We ran rev-vdW-DF2 on the reaction Ru(acac)2(CO)2* → Ru(CH3C(O)CHC(CH2)O)(acac)(CO)2* + H* on Ru(0001) precovered with 13.2 Al per nm² (1.59 nm² cell, acac: acetylacetonate) (remark: this method missed its lab check on clean surfaces' barriers; the surface itself rearranges; the search may have missed a lower arrangement of the layer) and found that its energy of the activated complex relative to the reactant in the gas phase is -1.98 eV.
We ran optB88-vdW//rev-vdW-DF2 on the reaction Mo(CH2CHCH2)Cp(CO)2* → Mo(CH2CHCH)Cp(CO)2* + H* on Mo(110) precovered with 11.4 H per nm² (1.75 nm² cell) (remark: the same calculation in rev-vdW-DF2 missed its lab check on clean surfaces' barriers) and found that its energy of the activated complex relative to the reactant in the gas phase is -2.62 eV and its transition-state energy relative to that on the clean surface, both referenced to the gas phase is 1.48 eV.